Crystal & Space group & Case & Method & Remark & ⁶⁹Ga isotropic hyperfine coupling [MHz] & ⁶⁹Ga anisotropic hyperfine parameter b (A∥ = a + 2b) [MHz] \\
\hline
β-gallium sesquioxide & C2/m, No. 12 & Fe dopant on a Ga site complexed with an In dopant on a Ga site, charge +1, spin 2, on the Ga site with 6 O at a mean 2.00 Å and the Ga site with 6 O at a mean 2.00 Å, about C1 symmetry, nucleus: Ga with 4 O at 1.82 to 1.89 Å, 3.39 Å from the atom with the most spin & HSE06 & the ground state is unsure; the isotropic part lacks core polarization & 8.45 & 0.88 \\
wurtzite GaN & P63mc & Fe on Ga's site next to interstitial N, charge 0, spin 2, about Cs symmetry, nucleus: Ga with 4 N at 1.93 to 1.96 Å, 3.18 Å from the atom with the most spin, mean of 2 alike & PBEsol on HSE06 geometries & the isotropic part lacks core polarization & 9.04 & 1.14 \\
gallium monoarsenide (GaAs) & - & O dopant on an As site complexed with a Se dopant on an As site, charge +1, spin 1/2, about Cs symmetry, nucleus: Ga with 2 As at 2.46 Å and 1 Se at 2.58 Å, with the most spin & HSE06 & this charge is never the stable one; the isotropic part lacks core polarization & 2469 & 75.0 \\